Simulation summary

Compound & Functional & Remark & Result \\
\hline
a-SiO₂–Au₃Ni interface & r²SCAN & a learned potential made the glass & effective work function 4.90 eV; work function of the parted electrode 5.16 eV; unrelaxed work of separation 0.182 J/m² \\
a-HfO₂–BeNi interface & r²SCAN & a learned potential made the glass; this method failed a lab check: effective work function on HfO₂ & effective work function 3.91 eV \\
a-ZrO₂–Ti₃Ru interface & r²SCAN & a learned potential made the glass; this method failed a lab check: effective work function on HfO₂ & effective work function 3.81 eV \\
a-Al₂O₃–RhZr interface & r²SCAN & a learned potential made the glass; this method failed a lab check: effective work function on HfO₂ & effective work function 3.81 eV \\